Simulation summary

| Crystal | Case | Method | Remark | Thermochemical threshold energy at 0 K [eV] |
|---|---|---|---|---|
| gas-phase dissociative electron attachment e⁻ + Si(SiMe3)Cl3 → Si(SiMe3)Cl2 + Cl⁻ | - | ωB97M-V//ωB97X-D3(BJ) | not checked against measurements | 1.09 |
| gas-phase ion-pair formation e⁻ + RhCp(C4H6) → RhCp⁻ + 1,3-C4H6⁺ + e⁻ | ligand: butadiene | PBE0-D3(BJ)//ωB97X-D3(BJ) | not checked against measurements | 11.34 |
| IrCl2⁻ formation by electron attachment to gas-phase IrCl2Br with loss of a neutral bromine atom | - | ωB97M-V//ωB97X-D3(BJ) | not checked against measurements | -1.23 |
| TaF2Cl2⁺ formation from gas-phase TaF2Cl3 (e⁻ + TaF2Cl3 → TaF2Cl2⁺ + Cl + 2e⁻) | - | r2SCAN-D4//ωB97X-D3(BJ) | not checked against measurements | 11.41 |
| gas-phase dissociative ionization e⁻ + SiMe3(tBu) → SiMe2(tBu) + CH3⁺ + 2 e⁻ | - | r2SCAN-D4//ωB97X-D3(BJ) | not checked against measurements | 13.76 |
| gas-phase dissociative electron attachment e⁻ + Mo(NtBu)F2 → MoF2 + NtBu⁻ | - | B2GP-PLYP-D3(BJ)//ωB97X-D3(BJ) | not checked against measurements | 4.93 |
| gas-phase reaction e + (GaI3)2 → GaI3 + GaI3⁻ (dissociative attachment) | - | PBE0-D3(BJ)//ωB97X-D3(BJ) | not checked against measurements | -1.29 |
| dissociative electron ionisation of an isolated Sn(O)H molecule giving neutral SnH, O⁺ and 2 outgoing electrons | - | r2SCAN-D4//ωB97X-D3(BJ) | not checked against measurements | 17.53 |